{"compound": "Al2S3", "space_group": "R-3c", "system": "(10-10) surface, 5.2 Å film", "method": "LDA", "electron affinity [eV]": 3.84}
{"compound": "orthorhombic calcium fluoride (CaF2)", "space_group": "Pmc21", "system": "(010) surface, 8.3 Å film", "method": "HSE06@PBE", "electron affinity [eV]": 1.74}
{"compound": "rhombohedral ordered Sn0.5Ge0.5S0.5Te0.5", "space_group": "R3m", "system": "(11-20) surface, 6.2 Å film", "method": "r²SCAN", "electron affinity [eV]": 4.09}
{"compound": "cubic ScAuGe", "space_group": "F-43m", "system": "(110) surface, 4.4 Å film", "method": "GGA-PBE", "electron affinity [eV]": 3.80}
{"compound": "orthorhombic palladium disulfide", "space_group": "Pbca", "system": "freestanding sheet, 2 layers", "method": "rev-vdW-DF2", "electron affinity [eV]": 4.71}
{"compound": "trigonal ZrAsBr", "space_group": "P3m1", "system": "freestanding sheet, 3 layers", "method": "PBE+D3(BJ)", "remark": "doubtful", "electron affinity [eV]": 5.64}
{"compound": "GaAl3PAs3", "space_group": "Cm", "system": "(010) surface, 4.0 Å film", "method": "HSE06@PBE", "electron affinity [eV]": 3.44}
{"compound": "CuPt-ordered GaP0.5As0.5", "system": "(11-20) surface, 6.0 Å film", "method": "RPBE", "electron affinity [eV]": 4.54}
{"compound": "rhombohedral ordered In0.8Al0.2P0.2As0.8", "space_group": "R3m", "system": "(11-20) surface, 8.6 Å film", "method": "PBE+D3", "electron affinity [eV]": 3.87}
{"compound": "monoclinic Ge5SiP6", "space_group": "Cm", "system": "freestanding sheet, 2 layers", "method": "PBE+D3", "electron affinity [eV]": 4.39}
{"compound": "germania (GeO2)", "system": "(101) surface slab, about 7 Å thick, with Se for the outermost O", "method": "LDA", "electron affinity [eV]": 4.79}
{"compound": "rhombohedral NaYbS2", "space_group": "R-3m", "system": "(11-20) surface, 5.8 Å film", "method": "HSE", "remark": "4f levels left out", "electron affinity [eV]": 2.40}